With r²SCAN+U, we obtain for Sr2FeF6 [P21/c] a vibrational free energy at 50 K of 42 meV atom⁻¹, a vibrational free energy at 100 K of 39 meV atom⁻¹, a vibrational free energy at 200 K of 24 meV atom⁻¹, a vibrational free energy at 298 K of 0.0 meV atom⁻¹, a vibrational free energy at 600 K of -115 meV atom⁻¹ and a vibrational free energy at 1000 K of -326 meV atom⁻¹. Calculations on La$_{3}$(BO$_{3}$)S$_{3}$ [P$\bar{1}$, No. 2] with r2SCAN yield a vibrational free energy at 50 K of 60 meV atom⁻¹, a vibrational free energy at 100 K of 58 meV atom⁻¹, a vibrational free energy at 200 K of 44 meV atom⁻¹, a vibrational free energy at 298 K of 21 meV atom⁻¹, a vibrational free energy at 600 K of -86 meV atom⁻¹ and a vibrational free energy at 1000 K of -282 meV atom⁻¹. Calculations on SrGe$_{2}$O$_{5}$ [C2/c, No. 15] with r2SCAN yield a vibrational free energy at 50 K of 72 meV atom⁻¹, a vibrational free energy at 100 K of 70 meV atom⁻¹, a vibrational free energy at 200 K of 62 meV atom⁻¹, a vibrational free energy at 298 K of 47 meV atom⁻¹, a vibrational free energy at 600 K of -35 meV atom⁻¹ and a vibrational free energy at 1000 K of -199 meV atom⁻¹. With r2SCAN, we obtain for ZnIr$_{2}$S$_{4}$ [Fd$\bar{3}$m, No. 227] a vibrational free energy at 50 K of 47 meV atom⁻¹, a vibrational free energy at 100 K of 44 meV atom⁻¹, a vibrational free energy at 200 K of 32 meV atom⁻¹, a vibrational free energy at 298 K of 11 meV atom⁻¹, a vibrational free energy at 600 K of -95 meV atom⁻¹ and a vibrational free energy at 1000 K of -294 meV atom⁻¹.